Simulation summary

Task: estimate the r2SCAN+rVV10 result for the reaction OH* + nPrCOOH → C4H7O2* + H2O (nPrCOOH = butanoic acid) on methylated amorphous SiO2 (a model of SiOCH), with 2.8 Si-CH3 and 1.4 OH per nm² (1.45 nm² cell) (remark: this method missed its lab check on barriers; one patch of a glass that a learned potential made; the slab may have a lower form).
Answer: E<sub>a</sub> from the adsorbed state 0.82 eV and apparent activation energy relative to the separated reactants -0.15 eV